Simulation summary

C₅HfTi₄ (I4/mmm), (110) slab, 8.7 Å thick film / optB88-vdW / DOS near E_F (about ±0.2 eV): 0.169 states/eV per atom
anatase (titanium(IV) oxide), Ti-site Y, 1 out of 18 / DFT-PBEsol (remark: doubtful: the cell isn't fully relaxed) / M_tot per cell: 0.698 μB / largest atomic spin magnetic moment: 0.084 μB
In5NP2Sb2 (R3m) / DFT-PBEsol / formation enthalpy: 0.08 eV per atom
CaF₆Mn (R-3), neutral Mn antisite on the Ca site, 32-atom simulation cell / DFT-r2SCAN / M_tot per cell: 17 μB / largest atomic spin magnetic moment: 4.144 μB